First-principles data

HSE06 on r2SCAN geometries gives a Zn atom (bonded to 4 O; 2.45 Å from the defect) at interstitial H (charge -1; as H on metal; nearest metals Ga at 1.6 Å, Zn at 2.4 Å, Ga at 2.8 Å, Zn at 2.9 Å and Ga at 3.0 Å) in amorphous In-Ga-Zn oxide (In:Ga:Zn = 1:4:1) (remark: such values missed their lab check; a learned potential made the glass; usually not the lowest form at this charge; the sign means little, as η is near 1) a ⁶⁷Zn quadrupolar coupling constant C_Q of -28.8 MHz.
LAK on r2SCAN geometries predicts that a Zn atom (bonded to 5 O; to 4 O without the defect; 2.71 Å from the defect) at an O vacancy holding one H (charge -1; as H on metal; the missing O was bonded to 2 In and 2 Zn; nearest metals In at 2.0 Å, Zn at 2.0 Å, In at 2.1 Å, Zn at 2.3 Å and Ga at 3.4 Å) in amorphous InGaZnO_x (In/Ga/Zn molar ratio 2/1/2) (remark: such values missed their lab check; a learned potential made the glass; it may ionize in a larger cell; metals trap two of the electrons, and in HSE06 such forms are almost never as stable as charge +1) has a ⁶⁷Zn quadrupolar coupling constant C_Q of 11.8 MHz.
HSE06 on r2SCAN geometries gives a Zn atom (bonded to 4 O at 1.84 to 2.01 Å) in amorphous InGaZnO_x (In/Ga/Zn molar ratio 3/1/1) (quenched, defect-free, sample ID 8) (remark: such values missed their lab check; a learned potential made the glass; the sign means little, as η is near 1) a ⁶⁷Zn quadrupolar coupling constant C_Q of 20.8 MHz.
LAK on r2SCAN geometries predicts that a Zn atom (bonded to 4 O; to 5 O without the defect; 2.15 Å from the defect) at an O vacancy with one H 2.3 Å away (charge -1; as H on metal; the missing O was bonded to 1 In and 3 Zn; the metals nearest to the vacant site are In at 1.9 Å, Zn at 2.0 Å, Zn at 2.2 Å, Zn at 2.2 Å and In at 3.0 Å) in amorphous In-Zn oxide (In:Zn = 1:1) (remark: such values missed their lab check; a learned potential made the glass; it may ionize in a larger cell; metals trap two of the electrons, and in HSE06 such forms are almost never as stable as charge +1; the sign means little, as η is near 1) has a ⁶⁷Zn quadrupolar coupling constant C_Q of -26.6 MHz.